Simulation summary

crystal & space group & functional & remark & energy of mixing from SiGe and SiC in the C2/m structure [meV/atom] \\
\hline
monoclinic Si2GeC & C2/m & vdW-DF3-opt2 & doubtful: it includes the strain energy of another functional's geometry & 110.2 \\